Simulation summary

InAl2BSb4 in P3m1 | PET-OMAD-S (machine-learned potential) | wavenumber of the lowest-lying optical phonon at the Brillouin zone centre (negative if imaginary): 20.60 1/cm
ordered Sn₀.₁Si₀.₄Ge₀.₅ in I-4, #82 | optB86b-vdW | hole eff. mass (directional harmonic avg.): 0.121 m_e
ordered Mg₀.₅Hg₀.₅S in P-4m2, #115 | WC | modulus of rigidity (Hill average): 15.21 GPa | Young's modulus E in the Hill approximation: 41.90 GPa | elastic constant C11: 86.52 GPa | elastic constant C12: 40.28 GPa | elastic constant C13: 50.98 GPa
delta1-molybdenum mononitride | LAK | density of states within about 0.2 eV of the Fermi energy: 0.516 states/eV per atom | mean magnitude of the group velocity on the Fermi surface: 6.630 10⁵ m/s
S2 Se2 Sn1 V1, sheet | DFT (LDA) | a: 3.366 angstrom | b: 6.393 angstrom | mean nearest-neighbor separation: 2.403 angstrom | thickness t measured between outermost atomic centres: 2.989 angstrom
Ge1 N4 Si1 Sn1 in Pm, #6, +4.5% biaxial strain in the (100) plane | DFT-PBE | theoretical smallest valence-to-conduction band gap at the same k-point: 1.180 eV
Hf3Mo3CN5 in P2/m | DFT (LDA) | density of states within about 0.4 eV of the Fermi energy: 0.396 states/eV per atom
Co1 O4 Si1 Zn1 in Imma, #74, +2% biaxial strain in the (100) plane | DFT (LDA) | largest single-site spin moment (m_max): 2.381 μ_B